Calculated properties

| compound | space group | system | theory | remark | result |
|---|---|---|---|---|---|
| Nb2Mo | I4/mmm | - | HSE06 | - | density of states within about 0.2 eV of the Fermi level 0.736 states/eV per atom; mean Fermi velocity 6.118 10⁵ m/s |
| CoRhV6 | Pm-3, #200 | neutral Co_{V} center, 32-atom simulation cell, with respect to the elemental phases | HSE06 | doubtful: it includes the strain energy of another functional's geometry | formation energy 1.48 eV |
| FeLiCs2Cl6 | - | (110) thin film, roughly 14 angstroms thick | HSE06 | not the ground state | magnetic moment 0.50 μB per atom |
| Al2InIr3 | P4/mmm, #123 | Ag_{In} center, 1/4 substitution | WC | - | density of states within about 0.4 eV of the Fermi level 0.278 states/eV per atom |
| D024 TiPt3 | P63/mmc | Ir substituting for Pt (site 2 of 2), 1 in 24 | HSE06 | - | density of states within about 0.4 eV of the Fermi level 0.287 states/eV per atom |
| Hf2CSb(11-20) | R-3m, #166 | thickness t = 5.1 Å | r²SCAN | - | density of states within about 0.2 eV of the Fermi level 0.605 states/eV per atom |
| SrHfPt | P4/nmm | - | MS0 | doubtful: it includes the strain energy of another functional's geometry | formation energy -0.78 eV per atom |
| ordered Mg0.5Zn0.5O(0 0 1) | I4_1/amd, #141 | thickness t = 4.3 Å | HSEsol | - | electron affinity 2.81 eV |
| Pt2Co3Ni2Al7 | P2/m | - | PBEsol | - | density of states within about 0.4 eV of the Fermi level 0.514 states/eV per atom; spin polarisation near the Fermi level -5.91 %; largest spin moment on one atom 0.538 μB; energy of mixing from Pt2Ni5Al7 and Pt2Co5Al7 in the P2/m structure 11.27 meV/atom |
| Ge2SbSe3 | P2_1/m, #11 | - | rVV10 | - | formation energy -0.15 eV per atom |
| B2 CoFe | Pm-3m | Ti substituting for Co, 1 in 16 | PBEsol | doubtful | substitution energy -0.41 eV |
| Sc3AsTe3(0 1 0) | P2_1/m, #11 | thickness t = 9.9 Å | r²SCAN | - | mean distance to the nearest neighbour 2.739 Å; distance between the film's outermost nuclei 11.99 Å; shortest distance between two atoms 2.672 Å |
| CoK2CsO2 | I4/mmm, #139 | neutral V_{O} center, 30-atom simulation cell, with respect to the elemental phases | r²SCAN | - | formation energy 6.01 eV |
| Cu4Ca3Si2(0 1 0) | C2/m, #12 | thickness t = 6.0 Å | HSE06 | - | computed band gap 0.00 eV |
| Ga2Ni2Sr | - | (101) thin film, ~12 Å thick, indexed on the ordered crystal's axes, outermost Ga replaced by Al | r²SCAN | - | density of states within about 0.2 eV of the Fermi level 0.513 states/eV per atom |
| Ti5Pd3 | P4/mmm | (110) surface, 8.2 Å film | N12 | - | density of states within about 0.2 eV of the Fermi level 1.394 states/eV per atom |